Computed values

formula, symmetry, case, method, remark, result
MoWSTe3, "P3m1, trigonal", "neutral tellurium-site vacancy (site 3 of 3), 24-atom cell", LDA, -, theoretical highest occupied to lowest unoccupied eigenvalue gap 0.000 eV
RuNiGe2, P21, -, MACE-MPA-0 (machine-learned potential), without LO-TO splitting, ω_max(Γ) 250 cm⁻¹
Li2Ba2CS, "P-6m2, hexagonal", -, r²SCAN, -, a-axis lattice constant 4.174 Å; unit-cell parameter c 8.724 Å; calculated density 4.197 g/cc; average nearest-neighbour interatomic distance 2.610 Å; smallest interatomic separation 2.410 Å
Mg6TeSeO12, "R-3, rhombohedral", -, GGA-PBEsol, -, G_VRH 73.90 GPa; Young's modulus E in the Hill approximation 186.8 GPa; second-order elastic constant C11 240.8 GPa; second-order elastic constant C12 87.41 GPa; second-order elastic constant C13 80.75 GPa; second-order elastic constant C33 212.1 GPa